compound & case & method & remark & interatomic distance between bonded Mo and H atoms [Å] & length of the shortest molybdenum–molybdenum bond [Å] & longest Mo–Mo bond length [Å] & Mo–C(ads) bond length [Å] \\
\hline
clean Mo(110) surface & surface Mo atom (bonded to H and 10 Mo, and to C of the adsorbate; level with the adsorbate-free surface's top heavy atom) beside reacted Hf(MeCp)2Me(OMe) (rearranged), θ = 0.65 nm⁻² & r2SCAN+rVV10 & other products may be lower & 1.99 & 2.66 & 3.16 & 2.36 \\